At the DFT (r2SCAN) level, cubic lanthanum yttrium gallium oxide (La₃Y₂Ga₃O₁₂) (No. 230) (at 600 K) shows a third- to second-order force ratio F_3/F_2 in percent at classical thermal displacements of 22, a four-phonon percentage of the total scattering rate of heat-carrying phonons of 6 and a coherences' conductivity κ_C as a percentage of total lattice thermal conductivity of 34.

At the r²SCAN+rVV10 level, tetragonal gold selenide (Au₂Se) (No. 129) shows an arithmetic mean of the phonon frequencies of 104 cm^-1, a Debye temperature from the mean phonon frequency of 199 K, a largest gap in the phonon spectrum of 26 cm^-1, a zero-point vibrational energy of 19.3 meV per atom and a specific heat c_v at 298 K of 0.154 J/(g K).

According to HSE06 + SOC, electron carriers in orthorhombic SrBaGeO₄ (No. 19) has a maximum S²σ/τ at 300 K of 2.6 ×10¹⁰ W/(m K² s), a maximum S²σ/τ at 600 K of 7.1 ×10¹⁰ W/(m K² s) and a maximum S²σ/τ at 900 K of 13 ×10¹⁰ W/(m K² s).

According to DFT (r2SCAN), RuGe4P4 (P1) (remark: without LO-TO splitting) has a highest optical phonon frequency at Γ of 419 cm^-1.

According to DFT (r2SCAN), double perovskite TaAlCa₂O₆ has a root mean square displacement (RMSD) of Ca along the crystallographic a axis at 298 K of 0.078 Å, a root mean square displacement (RMSD) of Ca along the crystallographic b axis at 298 K of 0.082 Å, a square root of the c-axis mean-square displacement (MSD) of Ca at 298 K of 0.079 Å, a root mean square displacement (RMSD) of Al along the crystallographic a axis at 298 K of 0.058 Å, a root mean square displacement (RMSD) of Al along the crystallographic b axis at 298 K of 0.058 Å and a square root of the c-axis mean-square displacement (MSD) of Al at 298 K of 0.057 Å.

According to r²SCAN+U, MnOF (P41212) (at 300 K) has a frequency below which phonons contribute 50% of κ_L of 100 cm^-1 and a frequency below which phonons contribute 90% of κ_L of 227 cm^-1.

According to r²SCAN + SOC, hole-type charge carriers in orthorhombic Ca₂GeS₄ (No. 62) has a Seebeck coefficient S at T = 600 K and doping concentration 1e+18 cm⁻³ of 734 μV K⁻¹, a Seebeck coefficient S at T = 600 K and doping concentration 1e+19 cm⁻³ of 536 μV K⁻¹, a Seebeck coefficient S at T = 600 K and doping concentration 1e+20 cm⁻³ of 338 μV K⁻¹ and a Seebeck coefficient S at T = 600 K and doping concentration 1e+21 cm⁻³ of 143 μV K⁻¹.

According to HSE06 + SOC, electron carriers in N-Nb₂O₅ has a Seebeck coefficient S at T = 300 K and doping concentration 1e+18 cm⁻³ of -458 μV K⁻¹, a Seebeck coefficient S at T = 300 K and doping concentration 1e+19 cm⁻³ of -264 μV K⁻¹, a Seebeck coefficient S at T = 300 K and doping concentration 1e+20 cm⁻³ of -93 μV K⁻¹ and a Seebeck coefficient S at T = 300 K and doping concentration 1e+21 cm⁻³ of -15 μV K⁻¹.

At the DFT (r2SCAN) level, rhombohedral zinc selenide (ZnSe) (No. 160) shows a static ε_r of 9.3. Measurements on ZnSe (F-43m) find a static permittivity of 9.1 (unclamped).

According to r²SCAN + SOC, electron carriers in monoclinic NaSbP₂S₆ (No. 4) has a Seebeck coefficient S at T = 600 K and doping concentration 1e+18 cm⁻³ of -690 μV K⁻¹, a Seebeck coefficient S at T = 600 K and doping concentration 1e+19 cm⁻³ of -492 μV K⁻¹, a Seebeck coefficient S at T = 600 K and doping concentration 1e+20 cm⁻³ of -295 μV K⁻¹ and a Seebeck coefficient S at T = 600 K and doping concentration 1e+21 cm⁻³ of -106 μV K⁻¹.

At the r²SCAN + SOC level, orthorhombic ordered Cd₀.₅Zn₀.₅Te₀.₅Se₀.₅ (No. 24) (remark: The undoped crystal's own electrons and holes change the coefficient by 10 μV/K or more up to 10¹⁸ per cm³ at 900 K, and the second set's often at heavier doping and lower temperature too. Those values hang on the gap, and on giving electrons and holes the same relaxation time. r2SCAN usually makes a gap too narrow. HSE06 gives these bands a gap of 1.41 eV) shows an intrinsic carrier concentration at 600 K of 6.7e+14 per cm³ and an intrinsic carrier concentration at 900 K of 3.7e+16 per cm³.

At the DFT (r2SCAN) level, rhombohedral palladium iridium fluoride (PdIrF₆) (No. 148) shows a formation enthalpy of -1.59 eV atom⁻¹.

At the r²SCAN+rVV10 level, rhombohedral gallium telluride (GaTe) (No. 160) (at 600 K) shows a lattice thermal conductivity of 5.3 W/m-K, an isotopically pure lattice thermal conductivity of 5.4 W/m-K, a phonon thermal conductivity for a grain size of 100 nm of 3.3 W/m-K, a lattice component of thermal diffusivity of 3.9 mm²/s, a volumetric specific heat at constant volume of 1.35 MJ/(m³ K) and a heat-capacity-weighted anharmonic phonon linewidth as a percentage of frequency of 1.7.

According to r²SCAN + SOC, electrons in IrSbS (Pca21) has a Seebeck coefficient S at T = 300 K and doping concentration 1e+18 cm⁻³ of -442 μV K⁻¹, a Seebeck coefficient S at T = 300 K and doping concentration 1e+19 cm⁻³ of -249 μV K⁻¹, a Seebeck coefficient S at T = 300 K and doping concentration 1e+20 cm⁻³ of -90 μV K⁻¹ and a Seebeck coefficient S at T = 300 K and doping concentration 1e+21 cm⁻³ of -40 μV K⁻¹.

At the HSE06 + SOC level, electron carriers in monoclinic C₄H₈BNaO₄ (No. 15) shows a Seebeck coefficient S at T = 600 K and doping concentration 1e+18 cm⁻³ of -655 μV K⁻¹, a Seebeck coefficient S at T = 600 K and doping concentration 1e+19 cm⁻³ of -456 μV K⁻¹, a Seebeck coefficient S at T = 600 K and doping concentration 1e+20 cm⁻³ of -261 μV K⁻¹ and a Seebeck coefficient S at T = 600 K and doping concentration 1e+21 cm⁻³ of -88 μV K⁻¹.

According to hybrid DFT (HSE06), monoclinic Ga₂BaSi₂O₈ (No. 15) has an ε_∞ of 2.62, an optical index n of 1.62, a double refraction of 0.016, a reflectivity below the band gap of 0.056 and an electronic polarizability of 16.1 Å³ per formula unit.

According to DFT (r2SCAN), orthorhombic sodium barium zirconium fluoride (NaBaZrF₇) (No. 62) has a mean on-site force constant Φ_ii of Na of 43 N/m, a mean on-site force constant Φ_ii of Ba of 95 N/m, a mean on-site force constant Φ_ii of Zr of 495 N/m and a mean on-site force constant Φ_ii of F of 110 N/m.

According to DFT (r2SCAN), orthorhombic CaTeO₄ (No. 60) has an average frequency weighted by the Ca partial VDOS of 209 cm^-1, an average frequency weighted by the Te partial VDOS of 252 cm^-1 and an average frequency weighted by the O partial VDOS of 457 cm^-1.

At the DFT (r2SCAN) level, stannite SnHgCu₂Se₄ (No. 121) shows a compressive thermal stress along a per unit temperature rise in a fixed cell at 300 K of 1.8 MPa/K, a b-axis thermal pressure coefficient at 300 K of 1.8 MPa/K and a thermal pressure coefficient along the c axis at 300 K of 1.6 MPa/K.

At the HSE06 + SOC level, hole-type charge carriers in tetragonal platinum sulfide (PtS) (No. 84) shows a Seebeck coefficient S at T = 600 K and doping concentration 1e+18 cm⁻³ of 778 μV K⁻¹, a Seebeck coefficient S at T = 600 K and doping concentration 1e+19 cm⁻³ of 579 μV K⁻¹, a Seebeck coefficient S at T = 600 K and doping concentration 1e+20 cm⁻³ of 382 μV K⁻¹ and a Seebeck coefficient S at T = 600 K and doping concentration 1e+21 cm⁻³ of 188 μV K⁻¹.

According to r²SCAN+U, monoclinic calcium tantalum molybdenum oxide (Ca₂TaMoO₆) (No. 14) (at 600 K) has a third- to second-order force ratio F_3/F_2 in percent at classical thermal displacements of 21, a four-phonon percentage of the total scattering rate of heat-carrying phonons of 14 and a coherences' conductivity κ_C as a percentage of total lattice thermal conductivity of 22.

At the r²SCAN + SOC level, orthorhombic Bi2Se3 (Pnma) (remark: The undoped crystal's own electrons and holes change the coefficient by 10 μV/K or more up to 10¹⁸ per cm³ at 600 K and up to 10¹⁹ at 900 K, and the second set's often at heavier doping and lower temperature too. Those values, of which some even have their sign reversed, hang on the gap, and on giving electrons and holes the same relaxation time. r2SCAN usually makes a gap too narrow. HSE06 gives these bands a gap of 0.99 eV) shows a thermopower of the undoped material at 600 K assuming DOS-proportional scattering of -544 μV K⁻¹ and a thermopower of the undoped material at 900 K assuming DOS-proportional scattering of -374 μV K⁻¹.

According to r²SCAN+rVV10, Cs2LiVS4 (Fddd) (at 300 K) has a median v_g (heat carriers, lowest-κ direction) of 1.1 km s⁻¹ and a τ_median of heat carriers along the axis of smallest κ of 5.8 ps.

According to DFT (r2SCAN), monoclinic lithium lutetium tungsten oxide (LiLuW₂O₈) (No. 13) has an rms atomic displacement of lithium per Cartesian direction at 298 K of 0.144 Å, an rms atomic displacement of lutetium per Cartesian direction at 298 K of 0.084 Å, an rms atomic displacement of tungsten per Cartesian direction at 298 K of 0.072 Å and an rms atomic displacement of oxygen per Cartesian direction at 298 K of 0.094 Å.